We ran PBE on ZrTiSi2O8 (P1) and found that its E_form is -2.98 eV/atom.
When ScAuAl (F-43m) is calculated with MACE-MPA-0 (machine-learned potential), the mean atomic volume is 21.2 A^3/atom.
When SiGe (Pmma) (+1% biaxial strain in the (001) plane) is calculated with PBE, the strain energy is 1.805 meV per atom and the mean in-plane stress (negative in compression) is 1.386 GPa.
When orthorhombic Ni5Pt (Pmmm) (-2% uniaxial strain along [001]) is calculated with PBEsol, the calculated Eg is 0.00 eV.
We ran PBE on orthorhombic SiGeO4 (Cmmm) (remark: without LO-TO splitting) and found that its highest optical phonon frequency at Γ is 846 cm^-1.
We ran HSEsol on orthorhombic Sc2ZnS2Se2 (Cmm2) (on the lattice of ZnAl2S2Se2) and found that its calculated Eg is 2.21 eV.
When cubic Al2RuCo (Fm-3m) is calculated with MACE-MPA-0 (machine-learned potential), the mean atomic volume is 12.6 A^3/atom.
We ran PET-OMat-S (machine-learned potential) on rhombohedral Ge7Si3 (R3m) and found that its minimum optical phonon frequency ω_min at the Γ point (imaginary modes negative) is 49.35 cm^-1.
When tetragonal MoW3O12 (I4mm) (+0.75% biaxial strain in the (100) plane) is calculated with PBEsol, the strain energy is 1.866 meV per atom and the mean in-plane stress (negative in compression) is 3.189 GPa.
When orthorhombic Pt2Ir (Immm) (+3% biaxial strain in the (001) plane) is calculated with WC (remark: doubtful: the average over energy may be far from the value at the Fermi level itself, and can even change the other way), the N(E) within ~0.2 eV of EF is 1.774 states/eV per atom.
We ran SevenNet-l3i5 (machine-learned potential) on tetragonal Fe2CoSr3O6 (P4/mmm) and found that its mean atomic volume is 14.3 A^3/atom.
When tetragonal lanthanum copper oxysulfide (P4/nmm) (+1.5% biaxial strain in the (110) plane, other dimensions held) is calculated with PBE, the harmonic average of the effective mass of holes over crystal directions is 0.886 m0, the strain energy is 3.891 meV per atom and the mean in-plane stress (negative in compression) is 2.542 GPa.